{"compound": "a free-standing (011) film of 8 cation layers cut from polar orthorhombic (Pca21) HfO2", "system": "polar axis c, at -1.5% biaxial strain, bare, faces named by its polarization as cut", "method": "r2SCAN+rVV10", "remark": "not checked against measurements; the film left that phase as it relaxed, and what it became depends on the search", "effective coordination number in cation layer 1 (counted from the polarization's positive face)": 5.7, "effective coordination number in cation layer 2 (counted from the polarization's positive face)": 6.6, "effective coordination number in cation layer 3 (counted from the polarization's positive face)": 6.5, "effective coordination number in cation layer 4 (counted from the polarization's positive face)": 6.5, "effective coordination number in cation layer 5 (counted from the polarization's positive face)": 6.5, "effective coordination number in cation layer 6 (counted from the polarization's positive face)": 6.5}
{"compound": "unsupported (010) nanosheet comprising 6 cationic layers of m-ZrO2 (P21/c)", "system": "with 1 adsorbed HCl per face in a 27 Å² surface unit cell", "method": "r2SCAN+rVV10", "remark": "not checked against measurements", "effective coordination number in cation layer 1 (counted from the surface, mean of both faces)": 6.1, "effective coordination number in cation layer 2 (counted from the surface, mean of both faces)": 6.6, "effective coordination number in cation layer 3 (counted from the surface, mean of both faces)": 6.7}